Q: What does r²SCAN+rVV10 give for Ti(OiPr)4 adsorbed on fluorinated bixbyite In2O3(111), with 3.4 bridging F per nm² (coverage 0.56 per nm², intact) (remark: a bond of the surface opens)?
A: The shortest bond from adsorbate O to surface In is 2.25 Å, the shortest bond from adsorbate Ti to surface O is 2.10 Å, the largest change in Ti-O bond length on adsorption is 0.119 Å and the largest change in C-O bond length on adsorption is 0.037 Å.